DFT results

According to PET-OMat-S (machine-learned potential), the indium gallium aluminum phosphide In2GaAl2P5 in Imm2, orthorhombic has a bulk modulus B_0 of 71 GPa.
At the revPBE level, YPdBi (yttrium palladium bismuthide) in F-43m, cubic (at the lattice parameters of YNiBi) shows a bulk modulus B_0 of 120 GPa.
Experiment gives Te (P3121) a bulk modulus of 23 GPa (298 K). At the RPBE+D3 level, trigonal tellurium shows a bulk modulus B_0 of 22 GPa.
At the SevenNet-0 (machine-learned potential) level, the Fe-Ir-Pt-Ni compound FeIrPtNi in P2/m, monoclinic (remark: not the ground state) shows a bulk modulus B_0 of 252 GPa.
At the PBEsol level, cubic perovskite cesium cadmium tribromide shows a bulk modulus B_0 of 29 GPa.
According to PET-OMat-S (machine-learned potential), the zirconium niobium nitride ZrNb7N8 in P2/m, monoclinic has a bulk modulus B_0 of 277 GPa.
According to r2SCAN, the cadmium zinc telluride CdZnTe2 in P3m1, trigonal has a bulk modulus B_0 of 44 GPa.
According to MACE-MPA-0 (machine-learned potential), the scandium aluminum oxide Sc3AlO6 in Cm, monoclinic has a bulk modulus B_0 of 136 GPa.
At the PBE level, Heusler LiNi2Sn shows a bulk modulus B_0 of 110 GPa.
At the PET-MAD-S 1.6+D3(BJ) (machine-learned potential) level, HfSSe in P3m1 shows a bulk modulus B_0 of 38 GPa.
According to PET-OMat-S (machine-learned potential), the titanium chromium oxide TiCr3O6 in R3, rhombohedral has a bulk modulus B_0 of 166 GPa.
At the r2SCAN level, SiGe in Imm2, orthorhombic shows a bulk modulus B_0 of 85 GPa.
At the PBE level, the tantalum niobium phosphide TaNbP2 in Imm2, orthorhombic shows a bulk modulus B_0 of 197 GPa.
According to PET-OMat-S (machine-learned potential), Fe4PbSi3 in R3 has a bulk modulus B_0 of 129 GPa.
At the PBE level, Na2ClF in P4/mmm, tetragonal shows a bulk modulus B_0 of 29 GPa.
According to SevenNet-l3i5 (machine-learned potential), the barium zirconium tin oxide Ba2ZrSnO6 in P4/mmm, tetragonal (at the lattice parameters of Pb2ZrSnO6) has a bulk modulus B_0 of 173 GPa.
At the PET-OMat-S (machine-learned potential) level, the tantalum niobium phosphide TaNb2P3 in P2/m, monoclinic shows a bulk modulus B_0 of 163 GPa.
At the PBEsol level, the magnesium zinc oxide Mg5Zn2O7 in C2/m, monoclinic shows a bulk modulus B_0 of 165 GPa.
According to PBE, RuCoAl2 in P4/mmm has a bulk modulus B_0 of 188 GPa.
According to MACE-MPA-0 (machine-learned potential), the Co-Ag compound CoAg in P2/m, monoclinic has a bulk modulus B_0 of 128 GPa.
According to MACE-MPA-0 (machine-learned potential), the Th-Pd-Au compound Th2PdAu3 in P-6m2, hexagonal has a bulk modulus B_0 of 107 GPa.
At the MACE-MPA-0 (machine-learned potential) level, the Fe-Co-Ni compound Fe3CoNi8 in Pmmm, orthorhombic shows a bulk modulus B_0 of 206 GPa.
At the PBEsol level, the K-Mg-Ga compound KMg2Ga in F-43m, cubic shows a bulk modulus B_0 of 24 GPa.
According to PET-MAD-S 1.6+D3(BJ) (machine-learned potential), Ga2TeSe in P-6m2, hexagonal has a bulk modulus B_0 of 26 GPa.